Simulation summary

Ag4Be8Si3O16 [P-3m1] by HSE06 => energy of formation -2.17 eV/atom
Ni₃Si₈ [P3̄m1] by r2SCAN => energy of formation -0.24 eV/atom
Na5WSbSe2S6 [Pm] by r2SCAN => energy of formation -0.94 eV/atom
B2 BeNi by r2SCAN => energy of formation -0.46 eV/atom